Calculated properties

BiZnAsO [R-3m] by HSE06 (remark: doubtful: it includes the strain energy of another functional's geometry) -> formation energy per atom -0.50 eV per atom
Ti3Pt2Ga [P4/mmm] by HSE06 -> formation energy per atom -0.83 eV per atom
CaZr2Ni2 [I4/mmm] by HSE06 -> formation energy per atom -0.11 eV per atom
CaCdZn2S4 [Amm2] by vdW-DF-cx (remark: doubtful: it includes the strain energy of another functional's geometry) -> formation energy per atom -1.04 eV per atom
CdZn3O4 [P-4m2] by revTPSS -> formation energy per atom -1.24 eV per atom
Pd3Ni3GeSi2 [P-6] by SevenNet-0 (machine-learned potential) -> formation energy per atom -0.60 eV per atom
Al2B2P3Sb [R3m] by r²SCAN -> formation energy per atom -0.24 eV per atom
CaZnSSe [P-4m2] by PET-OMat-S (machine-learned potential) -> formation energy per atom -1.22 eV per atom